Simulation summary

| Crystal | Space group | Method | Remark | B/G ratio | Longitudinal wave speed cL [km s⁻¹] | Transverse acoustic velocity [km s⁻¹] | Debye sound velocity vD [km s⁻¹] | θD [K] | κL,min [W/m-K] |
|---|---|---|---|---|---|---|---|---|---|
| triclinic SrTi₂F₁₁ | P1̄, triclinic | r2SCAN | - | 1.47 | 4.23 | 2.53 | 2.80 | 342 | 0.87 |
| monoclinic Zr₅Zn | C2/m, monoclinic | r2SCAN | metallic, and in good metals electrons carry most of the heat | 2.70 | 4.57 | 2.27 | 2.55 | 274 | 0.66 |
| tetragonal LiFe(HPO₃)₂ | I4̄2d, tetragonal | r2SCAN+U | - | 1.83 | 5.80 | 3.26 | 3.63 | 476 | 1.3 |
| tetragonal MgRhZn₂ | P4/mmm, tetragonal | r2SCAN | metallic, and in good metals electrons carry most of the heat | 2.53 | 4.94 | 2.52 | 2.82 | 345 | 0.94 |
| Ta3W2Mo | Cmmm | r2SCAN | metallic, and in good metals electrons carry most of the heat | 3.34 | 4.59 | 2.12 | 2.39 | 278 | 0.75 |
| orthorhombic MgScAlS₄ | Imma, orthorhombic | r2SCAN | - | 2.04 | 7.27 | 3.96 | 4.42 | 485 | 1.1 |
| GdMoO5 | P21/c | r2SCAN | - | 2.49 | 4.57 | 2.34 | 2.62 | 317 | 0.85 |
| orthorhombic LaFeGa₄ | Pmma, orthorhombic | r2SCAN | metallic, and in good metals electrons carry most of the heat | 1.69 | 4.35 | 2.50 | 2.78 | 313 | 0.75 |